Simulation summary

Compound & Symmetry & System & Theory & Remark & Result \\
\hline
ScRuCoP2 (100) surface & I-4m2, tetragonal & thickness t = 3.8 Å & HSE & doubtful & average DOS within approximately ±0.2 eV of the Fermi level 0.270 states/eV per atom \\
La5Ir2Sn & Fmmm, orthorhombic & neutral La vacancy (V(La)) (3-fold site), pure-element reservoirs, 32-atom supercell & r2SCAN+SOC & doubtful: it includes the strain energy of another functional's geometry & formation energy E_f 1.64 eV \\